Computed values

Task: estimate the r2SCAN result for trigonal TiWC (space group P3m1) (remark: doubtful).
Answer: phonon-limited basal-plane resistivity at room temperature 83.98 μΩ-cm, phonon resistivity ρ$_{ph}$ parallel to c at room temperature 65.76 μΩ-cm, electron-phonon coupling strength λ 0.193 and mean free path l$_e$ of conduction electrons at room temperature 6.820 nm